{"formula": "PdZrSc2", "sg": "#123", "case": "+1% equibiaxial strain in (001)", "xc": "LDA", "mean Fermi velocity [10⁵ m/s]": 2.954}